Calculated properties

Compound  Space group  Theory  Result
Na2UPuBr8  P2/m  r²SCAN+U  me* (DOS) 15 mₑ; conduction band effective density of states Nc at 300 K 1.4e+21 cm^-3; energy separation to the next conduction band of the same spin 0.15 eV; spin splitting between the conduction band edges 1.72 eV; density of states effective mass of holes 13 mₑ; effective valence band density of states (300 K) 1.2e+21 cm^-3
Co7Sc3B2  R-3m  r2SCAN  logarithmic volume derivative of the magnetic moment 1.65; bulk modulus −V(∂P/∂V) 162 GPa
Sn3MgCa2Te6  C2/m  r²SCAN+rVV10  principal EFG component Vzz at the Ca site 0.30 ×10²¹ V/m²; electric field gradient asymmetry η at the calcium nucleus 0.42; magnitude of the Ca quadrupole coupling constant 0.293 MHz; highest NQR transition frequency for Ca 0.062 MHz; principal EFG component Vzz at the Mg site -0.58 ×10²¹ V/m²; electric field gradient asymmetry η at the magnesium nucleus 0.16
RhMgDy4  F-43m  r2SCAN  intraband plasma frequency 1.39 eV; Fermi-surface rms average of vF 1.49 ×10⁵ m/s; product of resistivity and mean free path 41.4 ×10⁻¹⁶ Ω m²